Relaxed structures from a DFT study of Ir(C2H4)2(acac) adsorbed on Ir(111) precovered with 5.6 NH per nm²

They can include metastable forms and reference structures, such as a clean host or a free molecule. Learned potentials proposed many of the starting structures, and made any amorphous part.

A slab (C9H24Ir151N9O2), relaxed in rev-vdW-DF2 with the first 100 atoms held:
195
Lattice="13.643 0 0 -6.8215 11.8152 0 0 0 30" pbc="T T F"
Ir 1.364 0.788 6
Ir 4.093 0.788 6
Ir 6.821 0.788 6
Ir 9.55 0.788 6
Ir 12.279 0.788 6
Ir 0 3.151 6
Ir 2.729 3.151 6
Ir 5.457 3.151 6
Ir 8.186 3.151 6
Ir 10.914 3.151 6
Ir -1.364 5.514 6
Ir 1.364 5.514 6
Ir 4.093 5.514 6
Ir 6.822 5.514 6
Ir 9.55 5.514 6
Ir -2.729 7.877 6
Ir 0 7.877 6
Ir 2.729 7.877 6
Ir 5.457 7.877 6
Ir 8.186 7.877 6
Ir -4.093 10.24 6
Ir -1.364 10.24 6
Ir 1.364 10.24 6
Ir 4.093 10.24 6
Ir 6.822 10.24 6
Ir 0 0 8.228
Ir 2.729 0 8.228
Ir 5.457 0 8.228
Ir 8.186 0 8.228
Ir 10.914 0 8.228
Ir -1.364 2.363 8.228
Ir 1.364 2.363 8.228
Ir 4.093 2.363 8.228
Ir 6.822 2.363 8.228
Ir 9.55 2.363 8.228
Ir -2.729 4.726 8.228
Ir 0 4.726 8.228
Ir 2.729 4.726 8.228
Ir 5.457 4.726 8.228
Ir 8.186 4.726 8.228
Ir -4.093 7.089 8.228
Ir -1.364 7.089 8.228
Ir 1.364 7.089 8.228
Ir 4.093 7.089 8.228
Ir 6.821 7.089 8.228
Ir -5.457 9.452 8.228
Ir -2.729 9.452 8.228
Ir 0 9.452 8.228
Ir 2.729 9.452 8.228
Ir 5.457 9.452 8.228
Ir 0 1.575 10.456
Ir 2.729 1.575 10.456
Ir 5.457 1.575 10.456
Ir 8.186 1.575 10.456
Ir 10.914 1.575 10.456
Ir -1.364 3.938 10.456
Ir 1.364 3.938 10.456
Ir 4.093 3.938 10.456
Ir 6.822 3.938 10.456
Ir 9.55 3.938 10.456
Ir -2.729 6.301 10.456
Ir 0 6.301 10.456
Ir 2.729 6.301 10.456
Ir 5.457 6.301 10.456
Ir 8.186 6.301 10.456
Ir -4.093 8.665 10.456
Ir -1.364 8.665 10.456
Ir 1.364 8.665 10.456
Ir 4.093 8.665 10.456
Ir 6.821 8.665 10.456
Ir -5.457 11.027 10.456
Ir -2.729 11.027 10.456
Ir 0 11.027 10.456
Ir 2.729 11.027 10.456
Ir 5.457 11.027 10.456
Ir 1.364 0.788 12.684
Ir 4.093 0.788 12.684
Ir 6.821 0.788 12.684
Ir 9.55 0.788 12.684
Ir 12.279 0.788 12.684
Ir 0 3.151 12.684
Ir 2.729 3.151 12.684
Ir 5.457 3.151 12.684
Ir 8.186 3.151 12.684
Ir 10.914 3.151 12.684
Ir -1.364 5.514 12.684
Ir 1.364 5.514 12.684
Ir 4.093 5.514 12.684
Ir 6.822 5.514 12.684
Ir 9.55 5.514 12.684
Ir -2.729 7.877 12.684
Ir 0 7.877 12.684
Ir 2.729 7.877 12.684
Ir 5.457 7.877 12.684
Ir 8.186 7.877 12.684
Ir -4.093 10.24 12.684
Ir -1.364 10.24 12.684
Ir 1.364 10.24 12.684
Ir 4.093 10.24 12.684
Ir 6.822 10.24 12.684
Ir 13.64 0 14.847
Ir 2.734 -0.001 14.922
Ir 8.187 0.009 14.892
Ir 10.916 0 14.922
Ir -1.361 2.356 14.934
Ir 1.366 2.361 14.93
Ir 4.09 2.373 14.891
Ir 6.814 2.362 14.921
Ir 9.549 2.368 14.871
Ir -0.001 4.727 14.858
Ir 2.725 4.736 14.926
Ir 5.454 4.725 14.853
Ir 8.184 4.718 14.926
Ir 10.916 4.716 14.915
Ir -4.092 7.095 14.889
Ir -1.369 7.083 14.925
Ir 1.356 7.093 14.916
Ir 4.103 7.087 14.897
Ir 6.828 7.074 14.902
Ir -0.003 9.438 14.923
Ir -5.454 9.454 14.909
Ir -2.725 9.458 14.879
Ir 2.733 9.455 14.881
Ir 5.458 9.455 14.918
Ir -1.363 11.809 14.911
Ir 0.001 1.562 17.129
Ir 8.15 1.602 17.129
Ir 10.893 1.572 17.122
Ir -1.317 3.912 17.132
Ir 6.77 3.91 17.127
Ir -2.732 6.291 17.14
Ir -0.035 6.312 17.149
Ir 2.73 6.313 17.126
Ir -1.376 8.623 17.136
Ir 6.825 8.615 17.065
Ir -4.132 8.697 17.145
Ir -5.497 11 17.128
Ir 0.043 11.035 17.119
Ir 5.501 1.537 17.155
Ir 2.742 1.607 17.155
Ir 1.419 3.911 17.16
Ir 9.551 3.934 17.243
Ir 4.061 3.976 17.159
Ir 5.499 6.309 17.15
Ir 8.19 6.338 17.159
Ir 4.156 8.654 17.169
Ir -2.733 11.019 17.225
Ir 2.761 11.026 17.153
Ir 5.402 10.999 17.158
Ir 1.322 8.632 17.292
N 4.1 0.844 18.435
N 9.529 2.276 18.437
N 0.04 4.724 18.393
N 5.452 4.734 18.409
N 9.543 5.576 18.439
N 2.807 7.835 18.433
N -2.725 9.37 18.428
N 1.375 10.321 18.415
N 6.798 11.797 18.384
H 0.057 4.718 19.417
H 5.452 4.734 19.434
H 6.8 11.793 19.407
H 4.106 0.856 19.46
H 9.513 2.212 19.462
H 9.541 5.589 19.463
H 2.818 7.865 19.46
H -2.737 9.348 19.453
H 1.385 10.362 19.474
H 5.373 8.035 19.922
H 11.887 1.718 19.973
H 7.51 0.949 20.425
H -0.64 11.512 20.541
H 0.681 8.259 20.55
C 7.045 0.161 21.027
C 11.877 1.44 21.046
C 5.349 8.284 21.002
H -0.696 9.388 20.97
H 6.073 10.809 21.146
C 11.114 0.156 21.211
C 4.444 9.461 21.202
C 4.985 10.753 21.207
O 9.834 0.299 21.308
H 6.381 8.5 21.306
C 0.292 9.006 21.25
O 3.188 9.171 21.319
H -0.724 1.346 21.38
H 4.965 7.41 21.547
H 11.383 2.248 21.602
Ir 1.706 10.562 21.575
C 7.189 0.145 22.434
C 0.7 9.017 22.604
H 7.758 0.936 22.933
H 1.443 8.29 22.948
H -0.402 11.496 23.059
H 0.032 9.388 23.385

A slab (C9H24Ir151N9O2), relaxed in rev-vdW-DF2 with the first 100 atoms held:
195
Lattice="13.643 0 0 -6.8215 11.8152 0 0 0 30" pbc="T T F"
Ir 1.364 0.788 6
Ir 4.093 0.788 6
Ir 6.821 0.788 6
Ir 9.55 0.788 6
Ir 12.279 0.788 6
Ir 0 3.151 6
Ir 2.729 3.151 6
Ir 5.457 3.151 6
Ir 8.186 3.151 6
Ir 10.914 3.151 6
Ir -1.364 5.514 6
Ir 1.364 5.514 6
Ir 4.093 5.514 6
Ir 6.822 5.514 6
Ir 9.55 5.514 6
Ir -2.729 7.877 6
Ir 0 7.877 6
Ir 2.729 7.877 6
Ir 5.457 7.877 6
Ir 8.186 7.877 6
Ir -4.093 10.24 6
Ir -1.364 10.24 6
Ir 1.364 10.24 6
Ir 4.093 10.24 6
Ir 6.822 10.24 6
Ir 0 0 8.228
Ir 2.729 0 8.228
Ir 5.457 0 8.228
Ir 8.186 0 8.228
Ir 10.914 0 8.228
Ir -1.364 2.363 8.228
Ir 1.364 2.363 8.228
Ir 4.093 2.363 8.228
Ir 6.822 2.363 8.228
Ir 9.55 2.363 8.228
Ir -2.729 4.726 8.228
Ir 0 4.726 8.228
Ir 2.729 4.726 8.228
Ir 5.457 4.726 8.228
Ir 8.186 4.726 8.228
Ir -4.093 7.089 8.228
Ir -1.364 7.089 8.228
Ir 1.364 7.089 8.228
Ir 4.093 7.089 8.228
Ir 6.821 7.089 8.228
Ir -5.457 9.452 8.228
Ir -2.729 9.452 8.228
Ir 0 9.452 8.228
Ir 2.729 9.452 8.228
Ir 5.457 9.452 8.228
Ir 0 1.575 10.456
Ir 2.729 1.575 10.456
Ir 5.457 1.575 10.456
Ir 8.186 1.575 10.456
Ir 10.914 1.575 10.456
Ir -1.364 3.938 10.456
Ir 1.364 3.938 10.456
Ir 4.093 3.938 10.456
Ir 6.822 3.938 10.456
Ir 9.55 3.938 10.456
Ir -2.729 6.301 10.456
Ir 0 6.301 10.456
Ir 2.729 6.301 10.456
Ir 5.457 6.301 10.456
Ir 8.186 6.301 10.456
Ir -4.093 8.665 10.456
Ir -1.364 8.665 10.456
Ir 1.364 8.665 10.456
Ir 4.093 8.665 10.456
Ir 6.821 8.665 10.456
Ir -5.457 11.027 10.456
Ir -2.729 11.027 10.456
Ir 0 11.027 10.456
Ir 2.729 11.027 10.456
Ir 5.457 11.027 10.456
Ir 1.364 0.788 12.684
Ir 4.093 0.788 12.684
Ir 6.821 0.788 12.684
Ir 9.55 0.788 12.684
Ir 12.279 0.788 12.684
Ir 0 3.151 12.684
Ir 2.729 3.151 12.684
Ir 5.457 3.151 12.684
Ir 8.186 3.151 12.684
Ir 10.914 3.151 12.684
Ir -1.364 5.514 12.684
Ir 1.364 5.514 12.684
Ir 4.093 5.514 12.684
Ir 6.822 5.514 12.684
Ir 9.55 5.514 12.684
Ir -2.729 7.877 12.684
Ir 0 7.877 12.684
Ir 2.729 7.877 12.684
Ir 5.457 7.877 12.684
Ir 8.186 7.877 12.684
Ir -4.093 10.24 12.684
Ir -1.364 10.24 12.684
Ir 1.364 10.24 12.684
Ir 4.093 10.24 12.684
Ir 6.822 10.24 12.684
Ir 0.003 0 14.913
Ir 2.717 0.005 14.891
Ir 5.443 0 14.918
Ir 8.178 -0.001 14.866
Ir 10.907 0 14.937
Ir 1.368 2.352 14.902
Ir 4.095 2.352 14.894
Ir 6.827 2.363 14.918
Ir 9.562 2.367 14.914
Ir 12.268 2.361 14.852
Ir -2.717 4.734 14.926
Ir 0.001 4.729 14.91
Ir 2.738 4.727 14.907
Ir 5.457 4.71 14.927
Ir 8.183 4.733 14.886
Ir -4.084 7.086 14.897
Ir -1.366 7.097 14.893
Ir 1.358 7.099 14.931
Ir 4.077 7.078 14.898
Ir 6.832 7.098 14.934
Ir 5.46 9.444 14.888
Ir -5.454 9.457 14.885
Ir -2.733 9.457 14.934
Ir -0.011 9.454 14.914
Ir 2.714 9.467 14.917
Ir 5.538 1.525 17.148
Ir 8.216 1.549 17.114
Ir -0.035 1.593 17.083
Ir -1.351 3.929 17.099
Ir 1.379 3.945 17.087
Ir 9.555 3.981 17.084
Ir 0.025 6.265 17.056
Ir 5.395 6.327 17.072
Ir -4.081 8.627 17.098
Ir 4.094 8.632 17.051
Ir -2.707 11.026 17.104
Ir -0.056 11.037 17.149
Ir 5.46 10.985 17.09
Ir 2.706 1.549 17.215
Ir 10.943 1.585 17.22
Ir 6.85 3.951 17.215
Ir -2.598 6.294 17.211
Ir 2.717 6.341 17.167
Ir 8.188 6.279 17.232
Ir -1.41 8.68 17.162
Ir -5.456 11.048 17.238
Ir 4.1 3.988 17.286
Ir 1.363 8.583 17.274
Ir 6.767 8.629 17.299
Ir 2.79 10.986 17.277
N -1.289 2.41 18.443
N 5.505 3.082 18.433
N 2.645 3.165 18.429
N 8.255 7.875 18.443
N 1.284 10.241 18.39
N 9.537 0.835 18.45
N 8.268 4.677 18.47
N 6.747 10.29 18.465
N -4.002 11.76 18.46
O -0.361 6.223 19.086
C -1.72 6.681 19.172
C -1.81 8.181 19.265
H 4.326 7.009 19.445
H -2.855 8.488 19.415
H 1.252 10.227 19.416
H 9.545 0.859 19.475
H -1.277 2.422 19.469
H 2.616 3.149 19.453
H 5.524 3.094 19.458
H 8.263 4.674 19.496
H 8.242 7.871 19.47
H 6.724 10.309 19.49
H -4.002 11.77 19.487
Ir 1.539 7.121 19.636
H 3.262 9.244 19.68
H -1.831 10.912 19.83
H 0.947 4.563 20.126
H -2.366 4.84 20.11
C -0.963 8.98 20.125
C -2.428 5.924 20.287
H -3.49 6.212 20.322
C 3.612 7.188 20.253
C 3.007 8.453 20.396
O 0.226 8.723 20.475
C 1.686 5.212 20.605
H 2.702 4.816 20.66
C -1.544 10.261 20.674
H 3.757 6.558 21.136
H -1.975 6.159 21.269
H -2.446 10.045 21.268
H -0.805 10.777 21.301
H 2.665 8.796 21.38
C 1.248 6.187 21.543
H 0.191 6.24 21.813
H 1.93 6.566 22.31

A slab (C9H24Ir151N9O2), relaxed in rev-vdW-DF2 with the first 100 atoms held:
195
Lattice="13.643 0 0 -6.8215 11.8152 0 0 0 30" pbc="T T F"
Ir 1.364 0.788 6
Ir 4.093 0.788 6
Ir 6.821 0.788 6
Ir 9.55 0.788 6
Ir 12.279 0.788 6
Ir 0 3.151 6
Ir 2.729 3.151 6
Ir 5.457 3.151 6
Ir 8.186 3.151 6
Ir 10.914 3.151 6
Ir -1.364 5.514 6
Ir 1.364 5.514 6
Ir 4.093 5.514 6
Ir 6.822 5.514 6
Ir 9.55 5.514 6
Ir -2.729 7.877 6
Ir 0 7.877 6
Ir 2.729 7.877 6
Ir 5.457 7.877 6
Ir 8.186 7.877 6
Ir -4.093 10.24 6
Ir -1.364 10.24 6
Ir 1.364 10.24 6
Ir 4.093 10.24 6
Ir 6.822 10.24 6
Ir 0 0 8.228
Ir 2.729 0 8.228
Ir 5.457 0 8.228
Ir 8.186 0 8.228
Ir 10.914 0 8.228
Ir -1.364 2.363 8.228
Ir 1.364 2.363 8.228
Ir 4.093 2.363 8.228
Ir 6.822 2.363 8.228
Ir 9.55 2.363 8.228
Ir -2.729 4.726 8.228
Ir 0 4.726 8.228
Ir 2.729 4.726 8.228
Ir 5.457 4.726 8.228
Ir 8.186 4.726 8.228
Ir -4.093 7.089 8.228
Ir -1.364 7.089 8.228
Ir 1.364 7.089 8.228
Ir 4.093 7.089 8.228
Ir 6.821 7.089 8.228
Ir -5.457 9.452 8.228
Ir -2.729 9.452 8.228
Ir 0 9.452 8.228
Ir 2.729 9.452 8.228
Ir 5.457 9.452 8.228
Ir 0 1.575 10.456
Ir 2.729 1.575 10.456
Ir 5.457 1.575 10.456
Ir 8.186 1.575 10.456
Ir 10.914 1.575 10.456
Ir -1.364 3.938 10.456
Ir 1.364 3.938 10.456
Ir 4.093 3.938 10.456
Ir 6.822 3.938 10.456
Ir 9.55 3.938 10.456
Ir -2.729 6.301 10.456
Ir 0 6.301 10.456
Ir 2.729 6.301 10.456
Ir 5.457 6.301 10.456
Ir 8.186 6.301 10.456
Ir -4.093 8.665 10.456
Ir -1.364 8.665 10.456
Ir 1.364 8.665 10.456
Ir 4.093 8.665 10.456
Ir 6.821 8.665 10.456
Ir -5.457 11.027 10.456
Ir -2.729 11.027 10.456
Ir 0 11.027 10.456
Ir 2.729 11.027 10.456
Ir 5.457 11.027 10.456
Ir 1.364 0.788 12.684
Ir 4.093 0.788 12.684
Ir 6.821 0.788 12.684
Ir 9.55 0.788 12.684
Ir 12.279 0.788 12.684
Ir 0 3.151 12.684
Ir 2.729 3.151 12.684
Ir 5.457 3.151 12.684
Ir 8.186 3.151 12.684
Ir 10.914 3.151 12.684
Ir -1.364 5.514 12.684
Ir 1.364 5.514 12.684
Ir 4.093 5.514 12.684
Ir 6.822 5.514 12.684
Ir 9.55 5.514 12.684
Ir -2.729 7.877 12.684
Ir 0 7.877 12.684
Ir 2.729 7.877 12.684
Ir 5.457 7.877 12.684
Ir 8.186 7.877 12.684
Ir -4.093 10.24 12.684
Ir -1.364 10.24 12.684
Ir 1.364 10.24 12.684
Ir 4.093 10.24 12.684
Ir 6.822 10.24 12.684
Ir 0 0.005 14.907
Ir 8.184 -0.001 14.875
Ir 1.375 2.351 14.893
Ir 4.104 2.358 14.922
Ir 6.834 2.388 14.933
Ir 9.544 2.357 14.942
Ir 12.266 2.359 14.857
Ir -2.73 4.729 14.923
Ir -0.009 4.731 14.892
Ir 2.736 4.729 14.893
Ir 5.465 4.726 14.87
Ir 8.189 4.741 14.879
Ir -4.086 7.088 14.9
Ir -1.371 7.104 14.89
Ir 1.35 7.104 14.925
Ir 4.078 7.08 14.906
Ir 6.825 7.099 14.944
Ir 5.457 9.443 14.889
Ir -5.457 9.459 14.888
Ir -2.734 9.454 14.93
Ir -0.012 9.464 14.948
Ir 2.716 9.463 14.918
Ir -4.104 11.812 14.873
Ir -1.373 11.803 14.912
Ir 4.087 11.812 14.938
Ir 1.41 3.918 17.043
Ir 0.017 6.248 17.048
Ir 0.006 1.616 17.103
Ir 2.727 1.615 17.147
Ir 5.456 1.583 17.095
Ir -1.36 3.934 17.094
Ir 4.042 3.912 17.146
Ir 9.548 3.973 17.086
Ir 2.684 6.312 17.14
Ir 5.405 6.311 17.113
Ir -4.083 8.643 17.105
Ir 4.096 8.617 17.054
Ir -2.766 11.003 17.117
Ir 5.468 10.99 17.09
Ir 10.97 1.583 17.195
Ir -2.604 6.287 17.205
Ir 8.216 6.295 17.226
Ir -1.423 8.684 17.158
Ir -5.467 11.074 17.235
Ir 8.181 1.587 17.266
Ir 6.819 3.935 17.251
Ir 1.361 8.55 17.258
Ir 6.771 8.634 17.308
Ir -0.074 11.009 17.26
Ir 2.806 10.966 17.268
N 2.795 0.056 18.434
N 9.623 0.801 18.445
N -1.282 2.421 18.43
N 5.348 4.759 18.401
N 8.259 7.884 18.449
N 1.352 10.164 18.402
N 6.708 0.833 18.46
N 8.275 4.689 18.461
N 6.75 10.299 18.469
O -0.379 6.181 19.074
C -1.732 6.653 19.165
C -1.808 8.152 19.262
H 5.334 4.762 19.427
H 4.326 7.037 19.413
H -2.848 8.473 19.415
H 1.316 10.151 19.428
H 2.782 0.102 19.458
H 6.702 0.848 19.486
H 9.644 0.822 19.471
H -1.268 2.428 19.456
H 8.279 4.691 19.488
H 8.252 7.877 19.476
H 6.726 10.332 19.493
Ir 1.534 7.034 19.618
H 3.201 9.19 19.811
H 1.01 4.423 19.876
H -2.054 10.757 19.906
H -2.391 4.819 20.107
C -0.95 8.929 20.128
C 3.608 7.115 20.232
C -2.443 5.903 20.282
H -3.502 6.202 20.321
H 2.751 4.651 20.396
C 1.736 5.052 20.402
C 2.968 8.347 20.471
O 0.229 8.646 20.487
C -1.532 10.2 20.701
H 3.77 6.423 21.064
H -0.743 10.818 21.15
H -1.983 6.135 21.262
C 1.282 5.93 21.432
H 2.615 8.609 21.474
H -2.265 9.943 21.485
H 0.228 5.925 21.718
H 1.963 6.246 22.229

A slab (C9H24Ir151N9O2), relaxed in rev-vdW-DF2 with the first 100 atoms held:
195
Lattice="13.643 0 0 -6.8215 11.8152 0 0 0 30" pbc="T T F"
Ir 1.364 0.788 6
Ir 4.093 0.788 6
Ir 6.821 0.788 6
Ir 9.55 0.788 6
Ir 12.279 0.788 6
Ir 0 3.151 6
Ir 2.729 3.151 6
Ir 5.457 3.151 6
Ir 8.186 3.151 6
Ir 10.914 3.151 6
Ir -1.364 5.514 6
Ir 1.364 5.514 6
Ir 4.093 5.514 6
Ir 6.822 5.514 6
Ir 9.55 5.514 6
Ir -2.729 7.877 6
Ir 0 7.877 6
Ir 2.729 7.877 6
Ir 5.457 7.877 6
Ir 8.186 7.877 6
Ir -4.093 10.24 6
Ir -1.364 10.24 6
Ir 1.364 10.24 6
Ir 4.093 10.24 6
Ir 6.822 10.24 6
Ir 0 0 8.228
Ir 2.729 0 8.228
Ir 5.457 0 8.228
Ir 8.186 0 8.228
Ir 10.914 0 8.228
Ir -1.364 2.363 8.228
Ir 1.364 2.363 8.228
Ir 4.093 2.363 8.228
Ir 6.822 2.363 8.228
Ir 9.55 2.363 8.228
Ir -2.729 4.726 8.228
Ir 0 4.726 8.228
Ir 2.729 4.726 8.228
Ir 5.457 4.726 8.228
Ir 8.186 4.726 8.228
Ir -4.093 7.089 8.228
Ir -1.364 7.089 8.228
Ir 1.364 7.089 8.228
Ir 4.093 7.089 8.228
Ir 6.821 7.089 8.228
Ir -5.457 9.452 8.228
Ir -2.729 9.452 8.228
Ir 0 9.452 8.228
Ir 2.729 9.452 8.228
Ir 5.457 9.452 8.228
Ir 0 1.575 10.456
Ir 2.729 1.575 10.456
Ir 5.457 1.575 10.456
Ir 8.186 1.575 10.456
Ir 10.914 1.575 10.456
Ir -1.364 3.938 10.456
Ir 1.364 3.938 10.456
Ir 4.093 3.938 10.456
Ir 6.822 3.938 10.456
Ir 9.55 3.938 10.456
Ir -2.729 6.301 10.456
Ir 0 6.301 10.456
Ir 2.729 6.301 10.456
Ir 5.457 6.301 10.456
Ir 8.186 6.301 10.456
Ir -4.093 8.665 10.456
Ir -1.364 8.665 10.456
Ir 1.364 8.665 10.456
Ir 4.093 8.665 10.456
Ir 6.821 8.665 10.456
Ir -5.457 11.027 10.456
Ir -2.729 11.027 10.456
Ir 0 11.027 10.456
Ir 2.729 11.027 10.456
Ir 5.457 11.027 10.456
Ir 1.364 0.788 12.684
Ir 4.093 0.788 12.684
Ir 6.821 0.788 12.684
Ir 9.55 0.788 12.684
Ir 12.279 0.788 12.684
Ir 0 3.151 12.684
Ir 2.729 3.151 12.684
Ir 5.457 3.151 12.684
Ir 8.186 3.151 12.684
Ir 10.914 3.151 12.684
Ir -1.364 5.514 12.684
Ir 1.364 5.514 12.684
Ir 4.093 5.514 12.684
Ir 6.822 5.514 12.684
Ir 9.55 5.514 12.684
Ir -2.729 7.877 12.684
Ir 0 7.877 12.684
Ir 2.729 7.877 12.684
Ir 5.457 7.877 12.684
Ir 8.186 7.877 12.684
Ir -4.093 10.24 12.684
Ir -1.364 10.24 12.684
Ir 1.364 10.24 12.684
Ir 4.093 10.24 12.684
Ir 6.822 10.24 12.684
Ir 13.638 0 14.848
Ir 8.187 0.008 14.895
Ir 1.365 2.359 14.93
Ir 4.091 2.371 14.889
Ir 6.814 2.358 14.921
Ir 9.549 2.365 14.868
Ir 12.281 2.354 14.933
Ir -0.002 4.727 14.857
Ir 2.725 4.737 14.923
Ir 5.454 4.725 14.851
Ir 8.184 4.719 14.92
Ir 10.917 4.717 14.91
Ir -4.092 7.097 14.888
Ir -1.366 7.086 14.92
Ir 1.355 7.096 14.919
Ir 4.101 7.088 14.895
Ir 6.827 7.077 14.896
Ir -0.002 9.438 14.928
Ir -5.455 9.455 14.911
Ir -2.725 9.457 14.88
Ir 2.733 9.455 14.885
Ir 5.457 9.455 14.92
Ir -4.089 11.814 14.922
Ir -1.359 11.805 14.917
Ir 4.091 11.813 14.931
Ir -0.003 1.559 17.131
Ir 8.153 1.605 17.135
Ir 10.893 1.577 17.127
Ir -1.316 3.912 17.126
Ir 6.778 3.909 17.117
Ir -2.731 6.29 17.14
Ir 2.73 6.311 17.118
Ir 5.501 6.314 17.145
Ir -1.377 8.622 17.139
Ir 6.826 8.613 17.067
Ir -4.133 8.698 17.146
Ir -5.503 11.003 17.133
Ir 0.043 11.037 17.124
Ir 5.497 1.54 17.157
Ir 2.74 1.605 17.153
Ir 1.421 3.908 17.156
Ir 9.551 3.939 17.222
Ir 4.056 3.971 17.156
Ir -0.038 6.311 17.151
Ir 8.189 6.339 17.159
Ir 4.161 8.654 17.174
Ir -2.737 11.021 17.218
Ir 2.757 11.027 17.16
Ir 5.402 11.001 17.161
Ir 1.319 8.634 17.307
N 4.095 0.84 18.435
N 9.535 2.298 18.436
N 0.043 4.717 18.387
N 5.455 4.732 18.382
N 9.542 5.574 18.417
N 2.81 7.827 18.433
N -2.728 9.38 18.425
N 1.372 10.32 18.446
N 6.79 11.798 18.396
H 0.056 4.686 19.411
H 5.513 4.711 19.406
H 6.783 11.802 19.42
H 4.088 0.834 19.46
H 9.513 2.315 19.463
H 9.555 5.559 19.474
H 2.824 7.809 19.457
H -2.738 9.367 19.451
H 1.363 10.342 19.47
H 6.91 1.775 19.953
H 11.241 3.819 20.219
H 5.458 7.214 20.425
H -2.501 7.227 20.494
H -1.545 5.33 20.808
H -4.208 7.874 20.754
C 6.877 1.97 21.045
C -2.274 4.543 21.032
C -3.376 7.281 21.151
C 7.314 3.382 21.296
O 8.594 3.557 21.325
H 5.85 1.793 21.389
H 5.305 4.066 21.407
C 6.346 4.393 21.424
C 5.415 6.733 21.42
H 7.565 1.267 21.534
C 6.57 5.777 21.523
H 4.447 6.228 21.526
Ir 9.507 5.365 21.642
O 7.719 6.342 21.654
H 5.514 7.526 22.174
C 11.104 4.193 22.375
C -3.258 7.067 22.544
H 10.725 3.192 22.606
H -2.276 6.863 22.983
H -2.003 4.678 23.195
H -3.972 7.532 23.231
